Computed values

| formula | system | method | remark | distance along the interface normal from the film's last cations to the 1st electrode layer [Å] | first-layer buckling of the electrode [Å] | σ_Bader (electrode half next to the interface) [e/nm²] | ⟨q_Bader⟩ of the film's outermost O atoms [e] | signed distance from the film's outermost cation plane to its outermost oxygen atom (outward positive) [Å] |
|---|---|---|---|---|---|---|---|---|
| shorted Mo(110)/t-Hf0.5Zr0.5O2(100) (P42/nmc)/Mo(110) capacitor | 8 cation planes thick, ordered alloy, clamped to the polar phase's lattice, pseudocubic indices, fourfold axis in the plane along the polar phase's long axis, bcc Mo strained to fit the film, abrupt single-domain model, at the narrower of its two interfaces | r2SCAN+rVV10 | not checked against measurements | 2.68 | 0.30 | 1.86 | -1.26 | 1.17 |
| a shorted capacitor of polar (Pca21) Hf0.5Zr0.5O2 (001) between W(110) electrodes | 8 cation planes thick, ordered alloy, bcc W strained to fit the film, abrupt single-domain model, polarization counted from cubic fluorite, with 1/2 O added for each outermost cation at its top interface, polarized away from the top interface, at the interface that the polarization points away from | r2SCAN+rVV10 | not checked against measurements | 3.02 | 0.22 | 6.63 | -1.23 | 1.77 |
| zero-bias MIM junction of FE Hf0.5Zr0.5O2(111) (Pca2_1) with Ru(0001) on both sides | 8 cation planes thick, ordered alloy, hcp Ru strained to fit the film, abrupt single-domain model, polarization counted from cubic fluorite, at the interface that the polarization points away from | r2SCAN+rVV10 | not checked against measurements | 2.89 | 0.15 | 1.34 | -1.24 | 0.98 |
| short-circuited Pt/PbTiO3/Pt heterostructure (tetragonal P4mm film, all layers (001)-oriented) | 9 cation planes thick, ending in TiO2, fcc Pt strained to fit the film, abrupt single-domain model, at the interface that the polarization points toward | r2SCAN+rVV10 | not checked against measurements | 2.03 | 0.00 | -1.69 | -1.18 | -0.33 |